Crystal; Space group; Case; lab value; Theory; Remark; Result
PbCaZr2O6 (lead calcium zirconium oxide); P4/mmm; -; -; MACE-MPA-0 (machine-learned potential); without LO-TO splitting; maximum zone-center phonon frequency (no LO-TO splitting) 774 cm^-1
SnGeN2; Ima2; biaxially strained by -1.5% in the (001) plane; -; PET-OMAD-S (machine-learned potential); -; atomic volume 13.5 Å3/atom
K4ZnP2 (potassium zinc phosphide); R-3m; biaxially strained by +1.5% in the (0001) plane; -; DFT-PBEsol; -; εzz (z normal to the (0001) plane) -0.508 %
tetragonal SrTiO3; I4/mcm; -3% biaxial strain in the (001) plane; "unstrained SrTiO3 (Pm-3m): density = 5110 kg/m³, or 5.11 g/cm³ (298 K); unstrained SrTiO3 (tetragonal, I4/mcm): a = 5.51, c = 7.798 Å (below 105 K)"; DFT-PBE; -; "lattice parameter a 5.397 angstrom; lattice constant c 8.094 angstrom; volumetric mass density 5.169 g cm⁻³; mean distance to the closest neighbouring atom 2.081 angstrom; shortest Sr–X distance (X in the first shell) 2.588 angstrom; longest Sr–neighbour distance in the first coordination sphere 2.991 angstrom"